[DFT-r2SCAN] trigonal CaSbAsO6 (No. 163), 300 K: lattice thermal conductivity along the a axis = 15 W/(m K), κL along b = 15 W/(m K), lattice thermal conductivity along the c axis = 5.5 W/(m K)
[r²SCAN+U] ordered spinel LiFe5O8, 600 K: κph = 6.3 W/(m K), κ_lat without phonon-isotope scattering = 6.3 W/(m K), lattice thermal conductivity κL for 100 nm grains = 3.7 W/(m K), lattice heat diffusivity = 1.7 mm²/s, ρc_v = 3.70 MJ/(m³ K), heat-capacity-weighted anharmonic linewidth (% of frequency) = 5.3
[DFT-r2SCAN] monoclinic ErTaO4 (No. 15), 600 K: lattice thermal conductivity along the a axis = 3.7 W/(m K), κL along b = 2.5 W/(m K), lattice thermal conductivity along the c axis = 3.6 W/(m K)
[r²SCAN+rVV10] orthorhombic Sr3In2P4 (No. 58), 300 K: lattice thermal conductivity along the a axis = 2.1 W/(m K), κL along b = 2.2 W/(m K), lattice thermal conductivity along the c axis = 4.8 W/(m K)
[r²SCAN+U] orthorhombic MgMnO3 (No. 62), 300 K: κph = 7.2 W/(m K), κ_lat without phonon-isotope scattering = 7.3 W/(m K), lattice thermal conductivity κL for 100 nm grains = 5.1 W/(m K), lattice heat diffusivity = 2.2 mm²/s, ρc_v = 3.30 MJ/(m³ K), heat-capacity-weighted anharmonic linewidth (% of frequency) = 2.2
[DFT-r2SCAN] RbAuO2 (Cmcm), at 300 K: κph = 4.5 W/(m K), κ_lat without phonon-isotope scattering = 4.5 W/(m K), lattice thermal conductivity κL for 100 nm grains = 3.8 W/(m K), lattice heat diffusivity = 2.8 mm²/s, ρc_v = 1.58 MJ/(m³ K), heat-capacity-weighted anharmonic linewidth (% of frequency) = 3.0
[r²SCAN+rVV10] BiScS2 (P1), at 300 K: lattice thermal conductivity along the a axis = 2.4 W/(m K), κL along b = 2.1 W/(m K), lattice thermal conductivity along the c axis = 0.73 W/(m K)
[r²SCAN+rVV10] VSe3 (P21/m), at 600 K: κph = 1.7 W/(m K), κ_lat without phonon-isotope scattering = 1.7 W/(m K), lattice thermal conductivity κL for 100 nm grains = 1.4 W/(m K), lattice heat diffusivity = 0.89 mm²/s, ρc_v = 1.87 MJ/(m³ K), heat-capacity-weighted anharmonic linewidth (% of frequency) = 4.5
[DFT-r2SCAN] layered LiRhO2, 300 K: lattice thermal conductivity along the a axis = 8.1 W/(m K), κL along b = 8.1 W/(m K), lattice thermal conductivity along the c axis = 2.8 W/(m K)
[r²SCAN+U] orthorhombic MnF2 (No. 60), 300 K: lattice thermal conductivity along the a axis = 4.0 W/(m K), κL along b = 3.9 W/(m K), lattice thermal conductivity along the c axis = 4.6 W/(m K); vs expt.: MnF2 (P42/mnm): thermal conductivity 7.7 W/(m K) (single crystal, along a, 300 K)
[DFT-r2SCAN] α-NaSbS2, 300 K: κph = 1.4 W/(m K), κ_lat without phonon-isotope scattering = 1.4 W/(m K), lattice thermal conductivity κL for 100 nm grains = 1.2 W/(m K), lattice heat diffusivity = 0.89 mm²/s, ρc_v = 1.60 MJ/(m³ K), heat-capacity-weighted anharmonic linewidth (% of frequency) = 5.1
[DFT-r2SCAN] orthorhombic CaGa2S4 (No. 70), 300 K: κph = 2.2 W/(m K), κ_lat without phonon-isotope scattering = 2.2 W/(m K), lattice thermal conductivity κL for 100 nm grains = 1.5 W/(m K), lattice heat diffusivity = 1.3 mm²/s, ρc_v = 1.69 MJ/(m³ K), heat-capacity-weighted anharmonic linewidth (% of frequency) = 2.0
[r²SCAN+rVV10] tetragonal ordered CuIn0.5Ga0.5Te2 (No. 82), 300 K: κph = 8.5 W/(m K), κ_lat without phonon-isotope scattering = 8.7 W/(m K), lattice thermal conductivity κL for 100 nm grains = 3.8 W/(m K), lattice heat diffusivity = 6.0 mm²/s, ρc_v = 1.41 MJ/(m³ K), heat-capacity-weighted anharmonic linewidth (% of frequency) = 1.2
[r²SCAN+rVV10] monoclinic Nb2NiSe2S4 (No. 12), 300 K: κph = 17 W/(m K), κ_lat without phonon-isotope scattering = 17 W/(m K), lattice thermal conductivity κL for 100 nm grains = 8.7 W/(m K), lattice heat diffusivity = 8.9 mm²/s, ρc_v = 1.87 MJ/(m³ K), heat-capacity-weighted anharmonic linewidth (% of frequency) = 0.71
[r²SCAN+rVV10] monoclinic SrCa5Te6 (No. 12), 300 K: κph = 6.8 W/(m K), κ_lat without phonon-isotope scattering = 7.0 W/(m K), lattice thermal conductivity κL for 100 nm grains = 3.9 W/(m K), lattice heat diffusivity = 5.6 mm²/s, ρc_v = 1.22 MJ/(m³ K), heat-capacity-weighted anharmonic linewidth (% of frequency) = 1.3
[DFT-r2SCAN] HoPdBi (F-43m), at 600 K: κph = 3.4 W/(m K), κ_lat without phonon-isotope scattering = 3.4 W/(m K), lattice thermal conductivity κL for 100 nm grains = 2.4 W/(m K), lattice heat diffusivity = 2.0 mm²/s, ρc_v = 1.68 MJ/(m³ K), heat-capacity-weighted anharmonic linewidth (% of frequency) = 1.9
[DFT-r2SCAN] monoclinic GeNb2O6 (No. 9), 600 K: lattice thermal conductivity along the a axis = 2.2 W/(m K), κL along b = 2.5 W/(m K), lattice thermal conductivity along the c axis = 3.0 W/(m K)
[DFT-r2SCAN] tetragonal Zr9S2 (No. 141), 300 K (remark: metallic, and in good metals electrons carry most of the heat; the lattice part leaves out scattering by electrons, so may be too high): lattice thermal conductivity along the a axis = 4.5 W/(m K), κL along b = 4.5 W/(m K), lattice thermal conductivity along the c axis = 4.0 W/(m K)
[DFT-r2SCAN] tetragonal Ba3Y2F12 (No. 127), 300 K: κph = 1.1 W/(m K), κ_lat without phonon-isotope scattering = 1.1 W/(m K), lattice thermal conductivity κL for 100 nm grains = 1.0 W/(m K), lattice heat diffusivity = 0.46 mm²/s, ρc_v = 2.36 MJ/(m³ K), heat-capacity-weighted anharmonic linewidth (% of frequency) = 6.5
[DFT-r2SCAN] Ca2PbO4 (Pbam), at 300 K: κph = 7.9 W/(m K), κ_lat without phonon-isotope scattering = 7.9 W/(m K), lattice thermal conductivity κL for 100 nm grains = 5.2 W/(m K), lattice heat diffusivity = 3.2 mm²/s, ρc_v = 2.49 MJ/(m³ K), heat-capacity-weighted anharmonic linewidth (% of frequency) = 1.9
[DFT-r2SCAN] zircon-type TmPO4, 600 K: κph = 7.8 W/(m K), κ_lat without phonon-isotope scattering = 7.8 W/(m K), lattice thermal conductivity κL for 100 nm grains = 5.4 W/(m K), lattice heat diffusivity = 2.5 mm²/s, ρc_v = 3.13 MJ/(m³ K), heat-capacity-weighted anharmonic linewidth (% of frequency) = 2.2
[DFT-r2SCAN] Ti4C3N (Pm-3m), at 600 K (remark: metallic, and in good metals electrons carry most of the heat; by r2SCAN, their part is 48 W/(m K) at 300 K; the lattice part leaves out scattering by electrons, so may be too high): κph = 19 W/(m K), κ_lat without phonon-isotope scattering = 19 W/(m K), lattice thermal conductivity κL for 100 nm grains = 13 W/(m K), lattice heat diffusivity = 5.0 mm²/s, ρc_v = 3.76 MJ/(m³ K), heat-capacity-weighted anharmonic linewidth (% of frequency) = 1.4
[DFT-r2SCAN] monoclinic TbTaO4 (No. 13), 300 K: κph = 7.3 W/(m K), κ_lat without phonon-isotope scattering = 7.3 W/(m K), lattice thermal conductivity κL for 100 nm grains = 4.9 W/(m K), lattice heat diffusivity = 2.9 mm²/s, ρc_v = 2.55 MJ/(m³ K), heat-capacity-weighted anharmonic linewidth (% of frequency) = 1.8
[DFT-r2SCAN] tetragonal Hf3Pd4Bi2Sb2 (No. 121), 300 K: κph = 5.9 W/(m K), κ_lat without phonon-isotope scattering = 5.9 W/(m K), lattice thermal conductivity κL for 100 nm grains = 2.9 W/(m K), lattice heat diffusivity = 3.5 mm²/s, ρc_v = 1.71 MJ/(m³ K), heat-capacity-weighted anharmonic linewidth (% of frequency) = 0.79